| compound | space group | functional | B-site bond length averaged over the 4 nearest neighbours [Å] |
|---|---|---|---|
| GaB3As2PSb | Cm | r²SCAN | 2.158 |